Calculations on CrCs2Cu2Te4 [C2/m] with DFT (PBEsol) yield a cell volume per atom of 28.8 Å^3/atom.
Calculations on neptunium diselenide (NpSe2) [P4/nmm] with DFT (r2SCAN) yield a cell volume per atom of 24.1 Å^3/atom.
Calculations on Hf4N [Cmce] (at 10 GPa) with DFT (r2SCAN) yield a cell volume per atom of 17.3 Å^3/atom.
With DFT (r2SCAN), we obtain for GaMn2Ru [P4/mmm] a cell volume per atom of 13.7 Å^3/atom.
Calculations on Co2TaY2 [Immm] (-3% biaxial strain parallel to (001)) with SevenNet-0 (machine-learned potential) yield a cell volume per atom of 18.8 Å^3/atom.
Calculations on Fe3Ni5 [P4/mmm] with DFT (r2SCAN) yield a cell volume per atom of 11.0 Å^3/atom.
Calculations on In2Al4P3Sb3 [P3m1] (-2% biaxial strain in the (0001) plane) with DFT (r2SCAN) yield a cell volume per atom of 25.7 Å^3/atom.
Calculations on CrMo2N5W2 [P3m1] (-0.75% strain applied along the [0001] axis) with DFT (PBEsol) yield a cell volume per atom of 9.6 Å^3/atom.
Calculations on MoCuAl2 [P4/mmm] (-2.4% biaxial strain in the (100) plane) with PET-MAD-S 1.6 (machine-learned potential) yield a cell volume per atom of 13.4 Å^3/atom.
With DFT (r2SCAN), we obtain for Ag2Pd3 [P4/mmm] (-1% biaxial strain parallel to (001)) a cell volume per atom of 15.7 Å^3/atom.
Calculations on Al3As2CuTe2 [P-4m2] with DFT (r2SCAN) yield a cell volume per atom of 25.0 Å^3/atom.
With PET-OMAD-S (machine-learned potential), we obtain for Cd6S3Se4Sn [Cm] (-2% biaxial strain parallel to (001)) a cell volume per atom of 21.3 Å^3/atom.
With DFT (PBEsol), we obtain for Sb7AlN4P4 [P3m1] a cell volume per atom of 23.3 Å^3/atom.
Calculations on Co2MgRhSc4 [R-3m] with PET-OMat-S (machine-learned potential) yield a cell volume per atom of 17.2 Å^3/atom.
Calculations on Co3Ni7 [Amm2] (+1% strain applied along the [100] axis) with EAM (force field) yield a cell volume per atom of 11.7 Å^3/atom.
With r2SCAN+rVV10, we obtain for In5B2N5P2 [R3m] a cell volume per atom of 14.3 Å^3/atom.